First-principles data

[r²SCAN+D3(BJ)] S5 Se3 Ta1 W3 [P1, No. 1], neutral v_S (site 2 of 5), 24 atoms/cell: average displacement of first-nearest-neighbor atoms away from the defect site = -0.093 angstrom, max. displacement of host atoms = 0.131 angstrom
[HSE06] Hg1 S3 Se1 Zn3 [R3m, No. 160], neutral Se_S (site 5 of 6), 48 atoms/cell: average displacement of first-nearest-neighbor atoms away from the defect site = 0.087 angstrom, max. displacement of host atoms = 0.102 angstrom
[r2SCAN] Ag14 Ga1 Sn1 [Amm2, No. 38], neutral v_Ag (site 2 of 7), 32 atoms/cell: average displacement of first-nearest-neighbor atoms away from the defect site = -0.035 angstrom, max. displacement of host atoms = 0.064 angstrom
[r2SCAN] Ga2 La1 Ni1 Rh1 [P4/nmm, No. 129], neutral v_Ga (5-fold site), 30 atoms/cell: average displacement of first-nearest-neighbor atoms away from the defect site = -0.524 angstrom, max. displacement of host atoms = 1.821 angstrom
[r2SCAN] ordered Ga₀.₃₇₅Al₀.₆₂₅P [R3m, No. 160], neutral v_Ga (site 1 of 3), 48 atoms/cell: average displacement of first-nearest-neighbor atoms away from the defect site = -0.110 angstrom, max. displacement of host atoms = 0.119 angstrom
[r2SCAN] ordered Si₀.₅Ge₀.₅O₂ [Cmmm, No. 65], neutral v_O (next to 1 Ge and 2 Si), 24 atoms/cell: average displacement of first-nearest-neighbor atoms away from the defect site = -0.167 angstrom, max. displacement of host atoms = 0.689 angstrom
[r2SCAN] CrPd12Sn3 [P4/mmm], neutral Sn vacancy (site 2 of 2), 32-atom cell: average displacement of first-nearest-neighbor atoms away from the defect site = -0.028 angstrom, max. displacement of host atoms = 0.093 angstrom
[r2SCAN] C2 Hf3 N3 Zr2 [Cm, No. 8], neutral N_C (next to 6 Hf), 30 atoms/cell: average displacement of first-nearest-neighbor atoms away from the defect site = 0.023 angstrom, max. displacement of host atoms = 0.026 angstrom